Simulation summary

HgP<sub>2</sub> (space group Pna2<sub>1</sub>, #33) by PBEsol => lowest optical phonon at the zone centre (negative if imaginary) 41.73 cm⁻¹, mean electronic relative permittivity 13.23, mean lattice thermal conductivity at 300 K 2.897 W/(m K), mean lattice thermal conductivity at 300 K with a single isotope of each element 2.911 W/(m K), long-wavelength refractive index (mean over directions) 3.637
TiCu<sub>2</sub> (space group Cmcm, #63) by HSE06 => density of states within about 0.2 eV of the Fermi level 0.177 states/eV per atom
ordered W<sub>0.5</sub>Mo<sub>0.5</sub>Ru (space group Pmmm, #47) by HISS (remark: without LO-TO splitting) => highest zone-center phonon 234 cm-1
ScLa2Y (space group I-4m2) by PBEsol (remark: doubtful: the average over energy may be far from the value at the Fermi level itself, and can even change the other way) => density of states within about 0.2 eV of the Fermi level 1.793 states/eV per atom